Calculated properties

Within DFT (r2SCAN), TaRuCo$_{2}$ in P4/mmm, #123 (-1.2% uniaxial strain along [100]) is found to have a DOS near E$_{F}$ (about ±0.2 eV) of 0.891 states/eV per atom, an average Fermi velocity of 3.470 10⁵ m/s, a strain energy per atom of 1.208 meV/atom and an axial stress under uniaxial loading (tensile positive) of -2.544 GPa.